Calculated properties

r2SCAN + T-matrix gives a Pb dopant on a Si site in zinc blende GeSi (ordered cell, neutral defect) (remark: not checked against measurements; the real, disordered material conducts heat much less well) a resonance frequency for phonon scattering of 1.7 THz.